We ran harmonic transition-state theory on RPBE//rev-vdW-DF2 on cyclo[CCH₂CHCHCCH₂CHCH]* → cyclo[CCH₂CHCHCCHCHCH]* + H* on Rh(100) and found that its decadic logarithm of the forward rate coefficient in s⁻¹ at 200 °C is 7.8, its decadic logarithm of the forward rate coefficient in s⁻¹ at 300 °C is 8.7, its decadic logarithm of the forward rate coefficient in s⁻¹ at 400 °C is 9.4 and its base-10 logarithm of the per-site reverse rate constant in s⁻¹ at 300 °C and unit coverages is 7.0.
We ran harmonic transition-state theory on optB88-vdW//rev-vdW-DF2 on the reaction CO* → C* + O* on Ru/Si-terminated CsCl-type RuSi(110) precovered with 14.4 Si per nm² (0.97 nm² cell) (remark: the same calculation in rev-vdW-DF2 missed its lab check on clean surfaces' barriers; an adsorbed state may be short-lived; the surface itself rearranges) and found that its decadic logarithm of the forward rate coefficient in s⁻¹ at 200 °C is 1.7, its decadic logarithm of the forward rate coefficient in s⁻¹ at 300 °C is 3.6 and its decadic logarithm of the forward rate coefficient in s⁻¹ at 400 °C is 4.9.
When HCOOH(ads) → CHOH(ads) + O(ads) on acetylacetonate-covered Mo(110) (2.3 ligands/nm²) (1.75 nm² cell, acac: acetylacetonate) is calculated with harmonic transition-state theory on rev-vdW-DF2 (remark: this method missed its lab check on clean surfaces' barriers; the layer has a lower arrangement that the search missed), the decadic logarithm of the forward rate coefficient in s⁻¹ at 200 °C is 11.8, the decadic logarithm of the forward rate coefficient in s⁻¹ at 300 °C is 12.0, the decadic logarithm of the forward rate coefficient in s⁻¹ at 400 °C is 12.2 and the base-10 logarithm of the per-site reverse rate constant in s⁻¹ at 300 °C and unit coverages is -1.9.
We ran harmonic transition-state theory on r2SCAN+rVV10//rev-vdW-DF2 on Ir(acac)(CO)₂(a) → Ir(acac)(CO)(a) + CO(a) over Ir(111) carrying a preadsorbed Al layer of 11.2 per nm² (1.61 nm² cell, acac: acetylacetonate) (remark: the same calculation in rev-vdW-DF2 missed its lab check on clean surfaces' barriers; the surface itself rearranges; a bond is so stretched that an adsorbate may be little more than its pieces; the layer rearranges into a higher form than its reference, and a lower one may exist; it may split as it lands; the search may have missed a lower arrangement of the layer; a lower path, on which other bonds change too, may exist; DFT didn't follow the whole path; may be too fast, as any rise to the separated fragments isn't counted) and found that its decadic logarithm of the forward rate coefficient in s⁻¹ at 200 °C is 5.4, its decadic logarithm of the forward rate coefficient in s⁻¹ at 300 °C is 6.7 and its decadic logarithm of the forward rate coefficient in s⁻¹ at 400 °C is 7.7.
When Hf(HI)(NH)I₂* dissociation into Hf(NH)I₂* and HI* on the Hf/N-terminated HfN(100) surface is calculated with harmonic transition-state theory on RPBE//rev-vdW-DF2 (remark: freeing the products takes more than this barrier; a reactant or product has no intact minimum), the decadic logarithm of the forward rate coefficient in s⁻¹ at 200 °C is 10.2, the decadic logarithm of the forward rate coefficient in s⁻¹ at 300 °C is 10.7 and the decadic logarithm of the forward rate coefficient in s⁻¹ at 400 °C is 11.0.
We ran harmonic transition-state theory on rev-vdW-DF2 on the reaction CH₃CH(CH₃)OH* → CH₃CH(CH₂)OH* + H* on Ru(0001) precovered with 1.3 hfac per nm² (1.59 nm² cell, hfac: hexafluoroacetylacetonate) (remark: this method missed its lab check on clean surfaces' barriers; may be too fast, as any rise to the separated fragments isn't counted) and found that its decadic logarithm of the forward rate coefficient in s⁻¹ at 200 °C is 7.1, its decadic logarithm of the forward rate coefficient in s⁻¹ at 300 °C is 8.0 and its decadic logarithm of the forward rate coefficient in s⁻¹ at 400 °C is 8.6.
When the cleavage of CHCCHC* into CCHCC* and H* on the Al/Cu-terminated (101) surface of θ-phase CuAl₂ is calculated with harmonic transition-state theory on rev-vdW-DF2 (remark: this method missed its lab check on barriers), the decadic logarithm of the forward rate coefficient in s⁻¹ at 200 °C is -2.5, the decadic logarithm of the forward rate coefficient in s⁻¹ at 300 °C is 0.3, the decadic logarithm of the forward rate coefficient in s⁻¹ at 400 °C is 2.3 and the base-10 logarithm of the per-site reverse rate constant in s⁻¹ at 300 °C and unit coverages is 3.7.
When AlH₃(N(CH₃)₃)(a) → AlH₃(a) + N(CH₃)₃(a) on mixed Al/Ru-terminated RuAl (110) is calculated with harmonic transition-state theory on RPBE//rev-vdW-DF2 (remark: it probably has a faster way to split), the decadic logarithm of the forward rate coefficient in s⁻¹ at 200 °C is 7.3, the decadic logarithm of the forward rate coefficient in s⁻¹ at 300 °C is 8.5, the decadic logarithm of the forward rate coefficient in s⁻¹ at 400 °C is 9.3, the base-10 logarithm of the per-site reverse rate constant in s⁻¹ at 300 °C and unit coverages is 10.9 and the log10 of the reactive sticking coefficient at 300 °C is 0.0.
We ran harmonic transition-state theory on optB88-vdW//rev-vdW-DF2 on the reaction AlI3* → AlI2* + I* on Al-terminated Al3Ti(110) precovered with 15.0 F per nm² (1.4 nm² cell) (remark: the same calculation in rev-vdW-DF2 missed its lab check on clean surfaces' barriers; the surface itself rearranges; it may split as it lands; the layer has a lower arrangement that the search missed; the layer rearranges into a higher form than its reference, and a lower one may exist; may include a further rebuilding of the surface; only an estimate, as no saddle converged; may be too fast, as any rise to the separated fragments isn't counted) and found that its decadic logarithm of the forward rate coefficient in s⁻¹ at 200 °C is -1.3, its decadic logarithm of the forward rate coefficient in s⁻¹ at 300 °C is 1.1 and its decadic logarithm of the forward rate coefficient in s⁻¹ at 400 °C is 2.8.
We ran harmonic transition-state theory on optB88-vdW//rev-vdW-DF2 on the reaction TiCpCl3* → TiCl3* + (Cp)* on Al-terminated γ-TiAl(110) precovered with 6.6 H per nm² (1.37 nm² cell) (remark: the same calculation in rev-vdW-DF2 missed its lab check on clean surfaces' barriers; the layer rearranges into a lower form than its reference; counts from the reactant's rearranged layer; the top may be too high, as its layer is in a higher form than the reactant's; DFT didn't follow the whole path; may be too fast, as any rise to the separated fragments isn't counted) and found that its decadic logarithm of the forward rate coefficient in s⁻¹ at 200 °C is 1.9, its decadic logarithm of the forward rate coefficient in s⁻¹ at 300 °C is 3.8 and its decadic logarithm of the forward rate coefficient in s⁻¹ at 400 °C is 5.1.
We ran harmonic transition-state theory on RPBE//rev-vdW-DF2 on the reaction CH₂OH* → CH₂* + OH* on Al-terminated D0₂₃-ZrAl₃(110) and found that its decadic logarithm of the forward rate coefficient in s⁻¹ at 200 °C is 6.5, its decadic logarithm of the forward rate coefficient in s⁻¹ at 300 °C is 7.8, its decadic logarithm of the forward rate coefficient in s⁻¹ at 400 °C is 8.7 and its base-10 logarithm of the per-site reverse rate constant in s⁻¹ at 300 °C and unit coverages is -8.5.
We ran harmonic transition-state theory on rev-vdW-DF2 on MoF₅(a) → MoF₄(a) + F(a) on Si-terminated Mo₃Si(110) predosed to a coverage of 5.2 I atoms/nm² (1.35 nm² cell) (remark: this method missed its lab check on clean surfaces' barriers; may be too fast, as any rise to the separated fragments isn't counted) and found that its decadic logarithm of the forward rate coefficient in s⁻¹ at 200 °C is 7.4, its decadic logarithm of the forward rate coefficient in s⁻¹ at 300 °C is 8.4, its decadic logarithm of the forward rate coefficient in s⁻¹ at 400 °C is 9.1 and its log10(reaction probability per collision from the gas) at 300 °C, site blocking by the layer ignored is 0.0.
We ran harmonic transition-state theory on rev-vdW-DF2 on SiH₂Cl₂(a) → SiHCl₂(a) + H(a) on Si-terminated TaSi₂(10-12) predosed to a coverage of 9.2 Cl atoms/nm² (1.53 nm² cell) (remark: this method missed its lab check on clean surfaces' barriers; the surface itself rearranges; the layer rearranges into a lower form than its reference; it may split as it lands; the layer has a lower arrangement that the search missed; the barrier may be too high, as the path starts above the reactants' lowest state; counts from the reactant's rearranged layer; the top may be too high, as its layer is in a higher form than the reactant's; may include a further rebuilding of the surface; the layer is metastable) and found that its decadic logarithm of the forward rate coefficient in s⁻¹ at 200 °C is -13.4, its decadic logarithm of the forward rate coefficient in s⁻¹ at 300 °C is -9.0 and its decadic logarithm of the forward rate coefficient in s⁻¹ at 400 °C is -5.9.
We ran harmonic transition-state theory on r2SCAN+rVV10//rev-vdW-DF2 on the reaction Co(CO)₃(NO)* → Co(CO)₂(NO)* + CO* on Co/Si-terminated CoSi(100) precovered with 6.8 Cl per nm² (1.17 nm² cell) (remark: the same calculation in rev-vdW-DF2 missed its lab check on clean surfaces' barriers; the surface itself rearranges; a bond is so stretched that an adsorbate may be little more than its pieces; the layer rearranges into a higher form than its reference, and a lower one may exist; the slab's lower magnetic state isn't used; may be too fast, as any rise to the separated fragments isn't counted) and found that its decadic logarithm of the forward rate coefficient in s⁻¹ at 200 °C is -0.2, its decadic logarithm of the forward rate coefficient in s⁻¹ at 300 °C is 2.4 and its decadic logarithm of the forward rate coefficient in s⁻¹ at 400 °C is 4.2.
We ran harmonic transition-state theory on optB88-vdW//rev-vdW-DF2 on the decomposition of chemisorbed or physisorbed CH₃C(O)CC(CH₃)O to surface-bound CH₃CCC(CH₃)O and O on Co/Si-terminated CoSi₂(110) (remark: the same calculation in rev-vdW-DF2 missed its lab check on barriers; the surface itself rearranges) and found that its decadic logarithm of the forward rate coefficient in s⁻¹ at 200 °C is 6.2, its decadic logarithm of the forward rate coefficient in s⁻¹ at 300 °C is 7.5 and its decadic logarithm of the forward rate coefficient in s⁻¹ at 400 °C is 8.4.
When H transfer from adsorbed SiH₃I to the Ni/Si-terminated NiSi(010) surface (unit cell with b < a < c) to give SiH₂I* and H* is calculated with harmonic transition-state theory on optB88-vdW//rev-vdW-DF2 (remark: the same calculation in rev-vdW-DF2 missed its lab check on barriers; it probably has a faster way to split), the decadic logarithm of the forward rate coefficient in s⁻¹ at 200 °C is 12.7, the decadic logarithm of the forward rate coefficient in s⁻¹ at 300 °C is 12.8, the decadic logarithm of the forward rate coefficient in s⁻¹ at 400 °C is 12.9, the base-10 logarithm of the per-site reverse rate constant in s⁻¹ at 300 °C and unit coverages is 7.2 and the log10 of the reactive sticking coefficient at 300 °C is 0.0.
We ran harmonic transition-state theory on optB88-vdW//rev-vdW-DF2 on the reaction SiCl4* → SiCl3* + Cl* on Si-terminated PtSi(011) (axes b < a < c) precovered with 3.8 CH3 per nm² (1.58 nm² cell) (remark: the same calculation in rev-vdW-DF2 missed its lab check on clean surfaces' barriers; the saddle is mainly another motion than the bond's breaking; may be too fast, as any rise to the separated fragments isn't counted) and found that its decadic logarithm of the forward rate coefficient in s⁻¹ at 200 °C is 7.6, its decadic logarithm of the forward rate coefficient in s⁻¹ at 300 °C is 8.4, its decadic logarithm of the forward rate coefficient in s⁻¹ at 400 °C is 9.0 and its log10(reaction probability per collision from the gas) at 300 °C, site blocking by the layer ignored is -2.5.
When the reaction Ti(cyclo[CCHCHCHCH])(CH3)2(Cp)* → Ti(CH3)2(Cp)* + cyclo[CCHCHCHCH]* on Si-terminated C49-TiSi2(021) (axes a < c < b) is calculated with harmonic transition-state theory on optB88-vdW//rev-vdW-DF2 (remark: the same calculation in rev-vdW-DF2 missed its lab check on barriers; DFT didn't follow the whole path), the decadic logarithm of the forward rate coefficient in s⁻¹ at 200 °C is 2.1, the decadic logarithm of the forward rate coefficient in s⁻¹ at 300 °C is 4.1, the decadic logarithm of the forward rate coefficient in s⁻¹ at 400 °C is 5.4 and the base-10 logarithm of the per-site reverse rate constant in s⁻¹ at 300 °C and unit coverages is 4.2.
When the reaction cyclo[C(CH₃)(SiCl₃)CHCHCHCH]* → (MeCp)* + SiCl₃* on Sc/Si-terminated ScSi(010) (axes c < a < b) is calculated with harmonic transition-state theory on rev-vdW-DF2 (remark: this method missed its lab check on barriers; the path may rise further; the barrier may be far too high, as the path may not begin at the reactant's lowest pose; only an estimate, as no saddle converged), the decadic logarithm of the forward rate coefficient in s⁻¹ at 200 °C is 10.3, the decadic logarithm of the forward rate coefficient in s⁻¹ at 300 °C is 10.7, the decadic logarithm of the forward rate coefficient in s⁻¹ at 400 °C is 11.1, the base-10 logarithm of the per-site reverse rate constant in s⁻¹ at 300 °C and unit coverages is -16.6 and the log10 of the reactive sticking coefficient at 300 °C is 0.0.
We ran harmonic transition-state theory on optB88-vdW//rev-vdW-DF2 on CH₂CH* → CH₂C* + H* on the Al-terminated NiAl(100) surface (remark: the same calculation in rev-vdW-DF2 missed its lab check on barriers) and found that its decadic logarithm of the forward rate coefficient in s⁻¹ at 200 °C is -1.2, its decadic logarithm of the forward rate coefficient in s⁻¹ at 300 °C is 1.4, its decadic logarithm of the forward rate coefficient in s⁻¹ at 400 °C is 3.2 and its base-10 logarithm of the per-site reverse rate constant in s⁻¹ at 300 °C and unit coverages is 2.2.
When the elementary step CH₃C(CH₂)₂NH₂* + * → CH₃C(CH)(CH₂)NH₂* + H* on Pt(111) is calculated with harmonic transition-state theory on optB88-vdW//rev-vdW-DF2 (remark: the same calculation in rev-vdW-DF2 missed its lab check on barriers), the decadic logarithm of the forward rate coefficient in s⁻¹ at 200 °C is -0.3, the decadic logarithm of the forward rate coefficient in s⁻¹ at 300 °C is 2.1, the decadic logarithm of the forward rate coefficient in s⁻¹ at 400 °C is 3.7 and the base-10 logarithm of the per-site reverse rate constant in s⁻¹ at 300 °C and unit coverages is 7.5.
When the reaction Ni(CH2CHCH2)(Cp)* → Ni(CH2CHCH2)* + (Cp)* on Ni-terminated δ-Ni2Si(100) (axes b < a < c) precovered with 7.6 H per nm² (1.05 nm² cell) is calculated with harmonic transition-state theory on optB88-vdW//rev-vdW-DF2 (remark: the same calculation in rev-vdW-DF2 missed its lab check on clean surfaces' barriers; the layer rearranges into a higher form than its reference, and a lower one may exist; an adsorbate's ring lies on the surface, and has nearly left its metal; may be too fast, as any rise to the separated fragments isn't counted), the decadic logarithm of the forward rate coefficient in s⁻¹ at 200 °C is 13.0, the decadic logarithm of the forward rate coefficient in s⁻¹ at 300 °C is 13.0 and the decadic logarithm of the forward rate coefficient in s⁻¹ at 400 °C is 13.1.
We ran harmonic transition-state theory on rev-vdW-DF2 on the reaction Al(CH2CHCH2)(N(CH3)2)2* → Al(CH2CHCH2)(N(CH3)2)* + N(CH3)2* on Al-terminated Ni2Al3(10-11) (remark: this method missed its lab check on barriers) and found that its decadic logarithm of the forward rate coefficient in s⁻¹ at 200 °C is 6.3, its decadic logarithm of the forward rate coefficient in s⁻¹ at 300 °C is 7.5, its decadic logarithm of the forward rate coefficient in s⁻¹ at 400 °C is 8.3, its base-10 logarithm of the per-site reverse rate constant in s⁻¹ at 300 °C and unit coverages is 1.3 and its log10 of the reactive sticking coefficient at 300 °C is 0.0.
We ran harmonic transition-state theory on optB88-vdW//rev-vdW-DF2 on the reaction Rh(cyclo[CCHCHCHCH])* → Rh* + cyclo[CCHCHCHCH]* on Si-terminated MnP-type RhSi(011) (axes b < a < c) precovered with 15.2 Si per nm² (1.58 nm² cell) (remark: the same calculation in rev-vdW-DF2 missed its lab check on clean surfaces' barriers; the surface itself rearranges; an adsorbed state may be short-lived; the saddle has no imaginary mode on a rigid slab) and found that its decadic logarithm of the forward rate coefficient in s⁻¹ at 200 °C is 1.0, its decadic logarithm of the forward rate coefficient in s⁻¹ at 300 °C is 3.1 and its decadic logarithm of the forward rate coefficient in s⁻¹ at 400 °C is 4.6.